Simulation summary

| Crystal | Space group | System | Theory | Result |
|---|---|---|---|---|
| sodium bismuth sulfide | No. 166 | (11-20) facet, d_slab = 8.1 Å | PBE | ionisation energy 4.77 eV |
| N6Ta3VW2 | No. 25 | - | r2SCAN | lattice constant a 2.903 angstrom; lattice parameter b 8.507 angstrom; lattice parameter c 4.998 angstrom |